Simulation summary

hydroxyl-terminated monoclinic ZrO$_{2}$($\bar{1}$11) with 4.5 bridging OH/nm², loaded with 1.5 HCl/nm², 1.33 nm^2 surface supercell by r²SCAN+rVV10 (remark: a rebuilt layer, which a real surface needn't reach; from a provisional projection) -> back-bond strength as mean ICOHP before modification, O–Zr bonds that stay intact at surface O bonding to 1 added H -2.55 eV, mean ICOHP of the intact O–Zr back bonds after modification, for surface O bonded to 1 added H -2.81 eV